rev-vdW-DF2 run on subsurface F interstitial in Si-terminated h-MoSi2(10-11), F coverage 5.6 atoms/nm² (4 per cell), most weakly bound atom at its most stable site 2.15–4.3 Å below the surface, the rest staying adsorbed (remark: metastable, as a structure with a displaced host atom lies lower) finished: height of F above the clean surface's top atoms = -3.36 Å, distance from F to the nearest Si = 1.81 Å, distance from F to the nearest Mo = 2.07 Å, distance from F to the nearest other F of the layer = 4.64 Å, Bader charge of F = -0.98 e
PBEsol run on amorphous SiO2 with a surface OH density of 4.1 nm⁻², band of the antisymmetric C-H stretch of CH3 bonded to N (the higher in wavenumber of 2 such; one mode per cell) at the reacting site after the step (O)2Hf(NEtMe)2* + H2O → (O)2Hf(NEtMe)(OH)* + HNEtMe (earlier: Hf(NEtMe)4 binds at O-H and loses NEtMe as HNEtMe, then the grafted group loses NEtMe as HNEtMe to another O-H), 1.5 nm² surface cell (remark: not checked against measurements; one small patch, and a learned potential made the glass; the product may have lower forms; rough, from few k-points) finished: infrared intensity (per cell, summed over both in-plane directions) = 17 km/mol
RPBE//r2SCAN+rVV10 run on mono-H-terminated Si(100)-(2×1) (one H bonded to each dimer atom), etch step (*Si)SiF3 + HF(g) + HF(g) → *SiH + HF(g) + SiF4(g) (HF breaking the last Si-Si back bond, with a second HF as the proton's relay; once the site has reacted with 2 HF), 1.18 nm² supercell (remark: r2SCAN+rVV10 missed its lab check on barriers; the relay never takes the proton) finished: reverse barrier (from the adsorbed products) = 3.32 eV
r2SCAN molecular dynamics run on bare monoclinic HfO2(-111), one impact of a neutral 25 eV Xe atom, incident along the normal, on a line that passes 0.80 Å from O 1.2 Å below the top and 1.59 Å from Hf 1.2 Å below the top, slab at 0 K (remark: one trajectory, not a mean) finished: greatest depth of the Xe (below the host's highest atom, negative above it) = 0.56 Å, closest approach of the projectile to any Hf atom = 2.10 Å, closest approach of the projectile to any O atom = 2.16 Å, greatest recoil energy of any of the slab's O atoms = 3.08 eV, greatest recoil energy of any of the slab's Hf atoms = 5.56 eV